With binary-encounter-Bethe (BEB) theory on G0W0 levels//ωB97X-D3(BJ), we obtain for gaseous SnOI (name: iodooxotin) (remark: not checked against measurements) a total electron-impact ionization cross section at 70 eV of 11.0 Å², a total electron-impact ionization cross section at 100 eV of 10.3 Å², a total electron-impact ionization cross section at 200 eV of 7.66 Å², a total electron-impact ionization cross section at 500 eV of 4.31 Å² and a total electron-impact ionization cross section at 1000 eV of 2.56 Å².
With detailed balance with unit sticking on rev-vdW-DF2, we obtain for Al(N(CH₃)₂)2(Me-amd)* on Al–Ni-terminated NiAl(110) (Me-amd: N,N'-dimethylacetamidinate) (remark: this method missed its lab check on binding energies) a log10 of the desorption rate constant in s⁻¹ (200 °C) of -0.1.
Calculations on the reaction CH3(g) + H* → CH4(g) (abstraction by a radical) at a surface N atom on H-passivated GaN(0001̄) (H on 3 of every 4 surface atoms, 1.05 nm² slab cell) with transition-state theory on HSE06-D3(BJ)//r2SCAN+rVV10 (remark: r2SCAN+rVV10 missed its lab check on barriers) yield a log10 of the rate of crossing the barrier in s⁻¹ (from the gas at 1 Torr, per free site, 700 °C) of 2.4, a log10 of the rate of crossing the barrier in s⁻¹ (from the gas at 1 Torr, per free site, 900 °C) of 2.7 and a log10 of the rate of crossing the barrier in s⁻¹ (from the gas at 1 Torr, per free site, 1100 °C) of 3.0.
Calculations on the B_Al-Ca_Al complex in 2H-aluminum nitride (charge -1, Cs symmetry, local vibrational mode: the 2nd highest of 3) with HSE06 at r2SCAN's lattice (remark: may lie within the host's longitudinal optical band) yield a harmonic wavenumber of 935 cm-1.
Calculations on the reaction O-H* + SiMe4 → O-SiMe3* + CH4 (first ligand exchange) on α-cristobalite SiO₂(101) with a single-silanol surface concentration of 4.9 × 10¹⁴ cm⁻² (simulation cell of area 1.63 nm²) with transition-state theory on RPBE//r2SCAN+rVV10 (remark: r2SCAN+rVV10 missed its lab check on barriers) yield a log10 of the rate of crossing the barrier in s⁻¹ (from the gas at 1 Torr, per free site, 100 °C) of -30.5, a log10 of the rate of crossing the barrier in s⁻¹ (from the gas at 1 Torr, per free site, 200 °C) of -23.9, a log10 of the rate of crossing the barrier in s⁻¹ (from the gas at 1 Torr, per free site, 300 °C) of -19.5 and a log10 of the rate of crossing the barrier in s⁻¹ (from the gas at 1 Torr, per free site, 400 °C) of -16.5.
Calculations on B3-type Al₀.₇₅Sc₀.₂₅N with cation-site occupancies of 8.33% Zn and 8.33% Ti (0 GPa, Al₂₈Sc₁₂Ti₄Zn₄N₄₈ quasirandom supercell, single configuration) with r2SCAN+rVV10 (remark: not checked against measurements) yield a lattice constant a of 4.525 Å.
With r2SCAN-D4//ωB97X-D3(BJ), we obtain for the gas-phase dissociative electron attachment e⁻ + Hf(CF3)(NMe2)3 → Hf(NMe2)3 + CF3⁻ (remark: not checked against measurements) a thermochemical threshold energy at 0 K of 2.03 eV.
Calculations on Zn-O bond cleavage in Zn(OH)(H₂O)₂-OIn(OH)₂(H₂O) (a cluster model for In, Ga, Zn or Sn oxides such as IGZO or ITO) by aqueous HCl (explicit solvation by 3 extra waters, 1 molar etchant in preassociated form, bond from metal to entering group formed first) with ωB97M-V/C-PCM//B3LYP-D4 (remark: this method missed its lab check; includes the metal's uptake of water; the metal may hold too few waters; forms with a further bridge, which can be much lower, were left out) yield a Gibbs energy of the reactant complex relative to the separated reactants (25 °C) of -97.4 kJ/mol, a Gibbs energy of the first transition state relative to the separated reactants (Zn-Cl forms, 25 °C) of -84.5 kJ/mol, a Gibbs energy of the intermediate relative to the separated reactants (with the bond whole and a new group other than water on the metal, 25 °C) of -123.0 kJ/mol, a Gibbs energy of the second transition state relative to the separated reactants (Zn-O forms and Zn-O breaks, 25 °C) of -82.9 kJ/mol and a Gibbs energy of the product complex relative to the separated reactants (25 °C) of -104.9 kJ/mol.
With PBE0-D3(BJ)/SMD//B3LYP-D4, we obtain for rupture of the silicon–oxygen bond of the low-k organosilicate model compound Si(CH₃)(OH)₂-OSiH₃ by HF in an aqueous medium (no further explicit waters, etchant at 1 mol/L, associative path) (remark: this method missed its lab check) a Gibbs energy of the reactant complex relative to the separated reactants (25 °C) of 0.7 kJ/mol, a Gibbs energy of the first transition state relative to the separated reactants (Si-F forms and H transfer, 25 °C) of 99.0 kJ/mol, a Gibbs energy of the intermediate relative to the separated reactants (adduct, 25 °C) of 56.3 kJ/mol, a Gibbs energy of the second transition state relative to the separated reactants (Si-O breaks and H transfer, 25 °C) of 91.6 kJ/mol and a Gibbs energy of the product complex relative to the separated reactants (25 °C) of -11.7 kJ/mol.
With PBEsol on r2SCAN geometries, we obtain for lithium in place of an ruthenium atom in amorphous Ru₅₀Zr₅₀ (sample mean, one value per site) (remark: not checked against measurements; a learned potential made the glass) a substitution energy (against bulk Li and bulk Ru) of 0.87 eV.
Calculations on a surface O atom (bonded to 3 La, and to C of the adsorbate; 0.3 Å below the adsorbate-free surface's top heavy atom) beside intact adsorbed acetylacetone (enol) on hydroxylated hexagonal La₂O₃(0001) with a surface OH concentration of 10.0 × 10¹⁴ cm⁻² (surface coverage 0.83 nm⁻²) with r2SCAN on r2SCAN+rVV10 geometries (remark: one of several forms of this termination; the surface is metastable, as it has a lower form; at best metastable, as a reacted form is lower; a bond of the surface opens) yield a Bader charge of O (ground state) of -1.29 e.
Calculations on one N2 molecule in non-crystalline Ga₂O₃ (at one cell's bottleneck, in a ring of 6 Ga and 6 O atoms, centred 1.78 Å from the nearest atom of the undisturbed glass, closest contact N to O 2.30 Å) with r2SCAN+rVV10 (remark: a learned potential made the glass; bonds of the glass change; for the intact gas, which may also react with the glass; one of the path's saddles is unconfirmed, so the barrier may be too low; a lower path may be missing) yield a length of the hop over the barrier of 3.5 Å, a largest net move of an atom of the glass in the hop over the barrier of 0.9 Å, a barrier of that single hop from its shallower side (at coarser settings) of 0.58 eV and a barrier of that single hop from its deeper side (at coarser settings) of 0.66 eV.
Calculations on the V_Te-Hᵢ complex in cubic zinc telluride (charge +1, C2v symmetry, local vibrational mode: the highest of 4 found about its light atoms, an asymmetric Zn-H-Zn stretch) with DFT (r2SCAN) (remark: rough, as the stretch pulls hard on its neighbours) yield an isotope shift of the harmonic wavenumber (D in place of the defect's H) of -317.0 cm-1 and a harmonic H/D wavenumber ratio (D in place of the defect's H) of 1.411.
With hybrid DFT (HSE06), we obtain for interstitial Ir in alpha-Al2O3 [R-3c] (charge +2, spin 1/2, about Ci symmetry, nucleus: Ir with 6 O at 2.03 to 2.22 Å and 2 Al at 2.29 Å, part of the defect and with the most spin) (remark: transition-metal guests' couplings missed their lab check; much of the isotropic part may be the PAW potential's error; the PAW potential made test molecules' isotropic parts too large; the orbital term is left out, and may be large; the isotropic part lacks core polarization; in a test radical the isotropic part was over 25% off the all-electron value) an isotropic ¹⁹³Ir hyperfine coupling a of 31.9 MHz.
Calculations on P on C's site with added H near the SiO₂/4H-SiC(112̄0) interface (2.1 Å from interface 1, 4H-SiC side) with hybrid DFT (HSE06) (remark: one site in one model; a metastable level; its depth differs with its charge; this method missed its lab check) yield a transition level above valence band of 4H-SiC (+1/0) of 0.79 eV.
Calculations on the point defect Zn_Hf in zircon-type hafnium silicate (charge -1, spin 1/2, about Cs symmetry, nucleus: O with 1 Si at 1.62 Å, 1 Hf at 2.16 Å and 1 Zn at 2.16 Å, 2.59 Å from the atom with the most spin) with hybrid DFT (HSE06) (remark: this charge is never the stable one) yield a net p spin on the atom (in its PAW sphere) of 0.018 electrons.
With r2SCAN+rVV10, we obtain for the reaction Cr* + 3 F* + 3 CH4(g) → Cr vacancy + Cr(CH3)3(g) + 3 HF(g) at a top Cr atom (originally bonded to 5 F) on CrF3(01-12) at its fivefold site (1.27 nm² cell) (remark: this method missed its lab check on which materials etch; includes a rearrangement of the surface) an overall reaction energy per atom removed of 11.25 eV.
With RPBE ΔSCF on r2SCAN+rVV10 geometries, we obtain for a W atom (bonded to 5 Cl, and to N and 2 Ta of the surface) of intact adsorbed WCl5 on clean cubic TaN(100) in a distorted geometry (surface coverage 0.65 nm⁻²) (remark: not checked against measurements; the thin slab distorts; the surface is metastable, as it has a lower form; the slab is probably too thin, so it may be 0.4 eV off; less sure for a transition metal in a compound) a core-level W 4f7/2 binding-energy shift (relative to W bonded to 6 F in gaseous WF6, after adding the adsorbate-free surface's work function) of -10.02 eV.
Calculations on the point defect H_As in zinc-blende indium arsenide [F4̄3m] (charge state 0, off-center H resembling a vacancy-interstitial pair, defect density 1e20 cm⁻³) with r2SCAN + T-matrix and Boltzmann transport (remark: this method missed its lab check; the host's gap nearly or wholly closes in this functional) yield a mean phonon-defect scattering rate from the mass change alone (0.5 THz) of 0.025 ns⁻¹, a mean phonon-defect scattering rate from the mass change alone (1 THz) of 0.50 ns⁻¹, a mean phonon-defect scattering rate from the mass change alone (1.5 THz) of 5.1 ns⁻¹ and a mean phonon-defect scattering rate from the mass change alone (2 THz) of 12 ns⁻¹.
Calculations on a Ti atom (bonded to 4 F, and to 2 O of the surface) of intact adsorbed TiF4 on HfO₂ (amorphous, 6.7 surface OH per nm²) (surface coverage 0.84 nm⁻²) with HSE06 ΔSCF on r2SCAN+rVV10 geometries (remark: its lab check passed, but had no case like this; one small patch, and a learned potential made the glass; partly dissociated, with a bond stretched by over 18%; its calibration, in a metal, may not carry over; a bond of the surface opens; less sure, as electrons probably drifted into a level that the hole pulls down; less sure for a transition metal in a compound) yield a core-level Ti 2p3/2 binding energy (from the vacuum level of the adsorbate-free surface, calibrated to one measured line) of 464.23 eV.
With optB88-vdW//rev-vdW-DF2, we obtain for the reaction Ru(cymene)(chd)* → Ru(chd)* + cymene* on Ru(10-15) (chd: 1,3-cyclohexadiene, cymene: p-cymene) (remark: the same calculation in rev-vdW-DF2 missed its lab check; an adsorbate's ring lies on the surface, and has nearly left its metal; the barrier may be too low, as DFT didn't follow the whole path) an activation barrier from the adsorbed reactant of 0.67 eV.
Calculations on a Ga atom (bonded to 4 O; 3.13 Å from the defect) at an O vacancy holding two H (charge 0; as two H on metals; the missing O was bonded to 2 Ga and 1 Zn; nearest metals Ga at 1.7 Å, Ga at 1.9 Å, Zn at 2.0 Å, Zn at 3.0 Å and Ga at 3.1 Å) in amorphous oxide of Ga and Zn in the atomic ratio 2:1 with HSE06 on r2SCAN geometries (remark: such values missed their lab check; a learned potential made the glass; the sign means little, as η is near 1) yield a quadrupole coupling C_Q of ⁷¹Ga of -13.2 MHz.
Calculations on the Ge_Y-Oᵢ complex in cubic yttria [Ia3̄] (charge 0, spin 1/2, on the Y site with 6 O at a mean 2.28 Å, about C1 symmetry, nucleus: O with 1 Ge at 1.81 Å and 3 Y at 2.33 to 2.44 Å, 4.92 Å from the atom with the most spin) with hybrid DFT (HSE06) (remark: this charge is never the stable one) yield a net p spin on the atom (in its PAW sphere) of 0.012 electrons.
Calculations on a B atom (bonded to 3 C, and to Si and Ni of the surface) of intact adsorbed BMe3 on clean NiSi(010) surface (indexed in Pnma with b as the shortest axis) (surface coverage 0.89 nm⁻²) with RPBE ΔSCF on r2SCAN+rVV10 geometries (remark: its lab check passed, but had no case like this; the thin slab distorts; the surface is metastable, as it has a lower form) yield a core-level B 1s binding energy (from the Fermi level, calibrated to one measured line) of 189.53 eV.
Calculations on the Ga_Hf-Y_Hf complex in ordered Hf₀.₅Zr₀.₅O₂ [Pc] (polar orthorhombic phase, Hf and Zr in alternate (001) planes, charge -1, spin 1/2, about C1 symmetry, nucleus: Hf with 7 O at 2.05 to 2.24 Å, 3.64 Å from the atom with the most spin) with DD-PBE0 on HSE06 geometries (remark: a lower, rearranged state exists; the isotropic part lacks core polarization) yield an isotropic ¹⁷⁷Hf hyperfine coupling a of -8.78 MHz and an axial ¹⁷⁷Hf hyperfine coupling b (A∥ = a + 2b) of 0.30 MHz.
With DFT (PBEsol), we obtain for the N_S-Nb_Mo complex in 2H-molybdenum disulphide (2H polytype, at the measured lattice, charge -1, Cs symmetry, local vibrational mode: the 2nd highest of 4) a harmonic wavenumber of 571 cm-1.
Calculations on the reaction GeH(GeH₃)(OH)-GeH₃ + NH₂O⁻ (Ge-Ge cleavage, aqueous, Ge cluster model) (associative attack at 1 molar etchant, with 3 more water molecules included explicitly) with ωB97M-V/SMD//B3LYP-D4 (remark: this method missed its lab check; no saddle was found, so a constrained structure stands in for it) yield a Gibbs energy of the first transition state relative to the separated reactants (Ge-O forms, 25 °C) of 22.6 kJ/mol.
Calculations on the reaction Si-C + CH3OH → Si-OCH3 + H-C of one molecule with one Si-C bond in hydrogenated amorphous silicon carbide (a-SiC:H, 42 at.% H, Si₄₀C₄₄H₆₀ cell) (mean of representative bonds, n = 3) with r2SCAN+rVV10 (remark: this method missed its lab check on reaction energies; the glass is a bond-switching model) yield a reaction energy (from the free gas and the empty glass, negative if favourable) of 0.94 eV.
With r2SCAN+rVV10, we obtain for (Zn, Si) co-doped layered hexagonal GaN with 16.7% Zn and 16.7% Si on the cation sites, layers held flat (in-plane lattice fixed to that of wurtzite (0001) at -2% biaxial strain, one Ga₃₂Zn₈Si₈N₄₈ special quasirandom structure) (remark: not checked against measurements) an energy relative to the wurtzite film of 642.9 meV per formula unit.
With DFT (PBEsol), we obtain for Gd,F-codoped t-HfO₂ (P42/nmc) with 12.5% Gd on the cation sublattice and 6.25% F on the anion sublattice (0 GPa, Hf₂₈Gd₄O₆₀F₄ quasirandom supercell, single configuration) (remark: the same calculation in r2SCAN+rVV10 missed its lab check; the tetragonal cell is distorted, and is tetragonal only on average) an energy relative to the polar Pca21 phase of 29.1 meV per formula unit.
With ωB97M-V/SMD//B3LYP-D4, we obtain for the aqueous cleavage of the Si-N bond of Si(OH)2F-NHSiH3 (a cluster model of silicon nitride) by F⁻ with NH4⁺ (3 further explicit waters, etchant at 1 mol/L, its parts already together, associative path) (remark: this method missed its lab check) a Gibbs energy of the product complex relative to the separated reactants (25 °C) of -26.3 kJ/mol.
Calculations on N on O's site in monoclinic ZrO2 [P21/c] (on the O site with 3 Zr neighbours at a mean 2.09 Å, net spin 1 μB at charge 0 and 0 μB at charge -1, in a metastable form at charge -1) with HSE06 + one-dimensional multiphonon theory (remark: one charge is never the lowest (negative U); the host also self-traps holes; other routes probably dominate; such values missed their lab check badly, and real capture can be far faster) yield a direct multiphonon capture cross-section at 150 K (hole capture at charge -1) of 4.1e-15 cm².